Calculated properties

With DFT (r2SCAN), we obtain for Ga2IrHf6 (P-62m, #189) a mean Hf Bader volume of 17.4 Å3, a mean Ir Bader volume of 26.4 Å3 and a mean Ga Bader volume of 23.4 Å3.
Calculations on C12H9FOS2 (P2_1, #4) with r2SCAN+rVV10 yield a mean C Bader volume of 10.5 Å3, a mean H Bader volume of 6.3 Å3, a mean O Bader volume of 16.3 Å3, a mean S Bader volume of 24.1 Å3 and a mean F Bader volume of 17.0 Å3.
With DFT (r2SCAN), we obtain for W5V2Ti (I4/mmm, #139) a mean Ti Bader volume of 9.3 Å3, a mean V Bader volume of 10.4 Å3 and a mean W Bader volume of 18.2 Å3.
With DFT (r2SCAN), we obtain for Ca2MnPt3Ga4 (P-4m2) a mean Ca Bader volume of 13.6 Å3, a mean Mn Bader volume of 14.8 Å3, a mean Pt Bader volume of 27.0 Å3 and a mean Ga Bader volume of 16.1 Å3.
Calculations on G-phase Co16Zr6Ge7 with DFT (r2SCAN) yield a mean Zr Bader volume of 14.9 Å3, a mean Co Bader volume of 12.3 Å3 and a mean Ge Bader volume of 14.4 Å3.
Calculations on Zn2LaSr (P4/mmm, #123) with DFT (r2SCAN) yield a mean Sr Bader volume of 20.7 Å3, a mean La Bader volume of 27.1 Å3 and a mean Zn Bader volume of 31.4 Å3.
With DFT (r2SCAN), we obtain for TaV5Sn2 (P-4m2) a mean Ta Bader volume of 18.2 Å3, a mean V Bader volume of 13.1 Å3 and a mean Sn Bader volume of 22.6 Å3.
With r2SCAN+rVV10, we obtain for C6H17NO2P2 (P-1) a mean C Bader volume of 11.6 Å3, a mean H Bader volume of 6.0 Å3, a mean P Bader volume of 4.9 Å3, a mean O Bader volume of 19.0 Å3 and a mean N Bader volume of 12.6 Å3.
With r2SCAN+rVV10, we obtain for rhombohedral Sb (R-3m) a mean Sb Bader volume of 30.7 Å3.
With DFT (r2SCAN), we obtain for Ca5SrBa3 (P6_3/mcm, #193) a mean Ba Bader volume of 46.3 Å3, a mean Sr Bader volume of 36.6 Å3 and a mean Ca Bader volume of 57.3 Å3.
With r2SCAN+rVV10, we obtain for Ge4SiS6 (Cc) a mean Ge Bader volume of 21.2 Å3, a mean Si Bader volume of 5.6 Å3 and a mean S Bader volume of 28.3 Å3.
With DFT (r2SCAN), we obtain for CrMoNb6 (I4/mmm, #139) a mean Nb Bader volume of 17.1 Å3, a mean Mo Bader volume of 19.1 Å3 and a mean Cr Bader volume of 14.6 Å3.
With DFT (r2SCAN), we obtain for Ga5RhZr3 (P-62m, #189) a mean Zr Bader volume of 15.2 Å3, a mean Rh Bader volume of 20.0 Å3 and a mean Ga Bader volume of 17.8 Å3.
Calculations on Ga2ZnNi2 (P4/mbm, #127) with DFT (r2SCAN) yield a mean Ni Bader volume of 12.7 Å3, a mean Zn Bader volume of 13.3 Å3 and a mean Ga Bader volume of 12.9 Å3.
With DFT (r2SCAN), we obtain for Al8Cr4Si3 (P-1, #2) a mean Cr Bader volume of 16.5 Å3, a mean Al Bader volume of 11.1 Å3 and a mean Si Bader volume of 18.1 Å3.
Calculations on MgCa2As2 (Cmc2_1, #36) with r2SCAN+rVV10 yield a mean Ca Bader volume of 15.0 Å3, a mean Mg Bader volume of 6.8 Å3 and a mean As Bader volume of 44.1 Å3.